Calculated properties

Li2AgF4 in C2/c
functional: r²SCAN
net moment: 0.00 μB per atom

CdBe₄Te₅ in I4̄
functional: r²SCAN+rVV10
volume: 24.4 Å³ per atom

Ti₂Re in P3̄m1, (0001) surface
functional: RPBE
remark: on (0001), next to Re and Ti
barrier to splitting adsorbed N2 in RPBE: 0.04 eV
energy of N2's fragments side by side in RPBE: -3.61 eV

rucklidgeite (PbBi₂Te₄) in R3̄m
functional: r²SCAN+rVV10
density: 7.75 g/cm³
energy above competing phases: -2 meV/atom
cohesive energy: 2.91 eV/atom
lab value: density 7.92 g/cm³ (trigonal)

Y₃AlN in Pm3̄m
functional: r²SCAN
bulk modulus: 93 GPa

La₂₈CoPd₁₁ in Cm, dilute Co impurity
functional: r²SCAN
heat of solution of the dopant: -0.05 eV
heat of solution of the dopant at saturation: 0.13 eV
change of volume by one atom of the dopant: -6.8 Å³
binding energy of the dopant with a vacancy: -0.14 eV

Sr₂Ag₆In in P3̄m1
functional: r²SCAN
shear modulus: 13 GPa
Young's modulus: 37 GPa

In₇GeIrO₈ in F4̄3m
functional: r²SCAN
shear modulus: 52 GPa
Young's modulus: 139 GPa